DFT results

Q: What does HSE06 give for a Zr substitutional on Ti (Zr_Ti) (site 4 of 4) in HfN8Ti7 (C2/m) (1 in 21) (remark: doubtful: the cells may differ in a second way, such as a distortion that only some of them made, so their differences needn't come from the stated change)?
A: The substitution energy E_sub is 0.31 eV.

Task: estimate the MACE-MPA-0 (machine-learned potential) result for a (010) slab of La2O6ScTi (P21/c) (5.7 Å film).
Answer: specific surface energy 0.77 J m-2

Task: estimate the optPBE-vdW result for Hf2SeTe3 (P-3m1).
Answer: volume per atom 30.8 A^3/atom

Task: estimate the HSE06 result for a (001) slab of N5Nb3Ti2 (C2/m) (4.8 Å film).
Answer: workfunction 3.40 eV

Task: estimate the r²SCAN result for a neutral vacant As site (Va_As) (site 3 of 3) in AlAs7Ga6 (R3) (42-atom cell, from the pure elements).
Answer: E_f 3.90 eV

Q: What does r²SCAN give for Al2HgPo4 (I-4)?
A: The lattice constant a is 6.402 Å and the unit-cell edge length c is 12.25 Å.

Task: estimate the HSE06 result for Zn substituting for Cd (6-fold site) in Au3Cd5 (C2/c) (1 in 20).
Answer: substitution energy E_sub -0.12 eV

Task: estimate the r2SCAN+D3(BJ) result for a Rh substitutional on Ge (Rh_Ge) in GeS2 (P42/nmc) (1 in 8).
Answer: cell spin magnetic moment 1.073 Bohr magnetons and maximum local spin moment 0.493 Bohr magnetons